With PBEsol, we obtain for RaTe3 [P-421m] a change of the gap with temperature near 300 K at a fixed lattice of -0.489 meV/K, an electronic permittivity in PBEsol of 13.60, a static permittivity in PBEsol of 27.8 and a mean energy of the polar phonons in PBEsol of 11 meV.